samarium europium nickel carbide (Sm4EuNi3C) (P2_1/m) by r2SCAN => cell volume per atom 23 A^3/atom
BiSbF (C2/m) by r²SCAN+rVV10 => cell volume per atom 25 A^3/atom
Cu2SeO6 (P-1) by r²SCAN+U => cell volume per atom 12 A^3/atom
lithium iron oxide (LiFe21O32) (C2) by r²SCAN+U => cell volume per atom 11 A^3/atom
ErHfZnSi2 (C2/m) by r2SCAN => cell volume per atom 18 A^3/atom
SrTiNb2N5 (Immm) by r2SCAN => cell volume per atom 13 A^3/atom
Ca3Zn2O5 (P3m1) by r2SCAN => cell volume per atom 13 A^3/atom
YZnAsO (P4/nmm) by HSE06 => cell volume per atom 17 A^3/atom
CuMnO3 (P1) by r²SCAN+U => cell volume per atom 9 A^3/atom
silver magnesium oxide (Ag2MgO2) (P-1) by r2SCAN => cell volume per atom 14 A^3/atom
gold gallium zirconium oxide (AuGaZrO4) (P4/nmm) by r2SCAN => cell volume per atom 15 A^3/atom
magnesium tin sulfide (Mg2SnS4) (I-42d) by r²SCAN+rVV10 => cell volume per atom 21 A^3/atom